DFT results

According to LDA, AgInGa4S4Se4 (P-42m) has a theoretical energy band gap of 0.27 eV.

According to HSE, HfTe2 (I4/mmm) has a theoretical energy band gap of 0.00 eV.

According to r2SCAN+D3(BJ)-ATM, Cd2Si2P3Sb (C2) has a theoretical energy band gap of 1.12 eV.

According to HSE, ZrSn3TeSe7 (Pm) (remark: doubtful) has a theoretical energy band gap of 0.27 eV.

According to GW (G0W0@r2SCAN), Ag4Zn2Si2Se3S5 (P1) (+4.5% [100] uniaxial strain) has a theoretical energy band gap of 2.35 eV.

According to mBEEF, Cd3SnTe4 (I-42m) has a theoretical energy band gap of 0.94 eV.

At the HSE level, Y3Ni2Au (P4/mmm) shows a theoretical energy band gap of 0.00 eV.

At the HSE12 level, Ag2ZnSe4 (I41/a) (on the lattice of Ag2CdSe4) shows a theoretical energy band gap of 0.00 eV.

According to DD-r2SCANH, Li5AlO4 (pentalithium aluminate) (P2/m) has a theoretical energy band gap of 8.92 eV.

In experiments on BaMoO4 (scheelite, I41/a), the optical gap is 4.5 eV (powder, ball-milled 5 h at 500 rpm, crystallite size 24 nm, UV-Vis absorption). At the HSE level, BaMoO4 (barium molybdate) (I41/amd) shows a theoretical energy band gap of 5.37 eV.

According to HSE, Zn2Cu (P4/nmm) (on the lattice of Ag2Cu) has a theoretical energy band gap of 0.00 eV.

At the GGA-PBEsol level, Ir3Au (R-3m) (+2% biaxial strain in the (0001) plane) shows a theoretical energy band gap of 0.00 eV.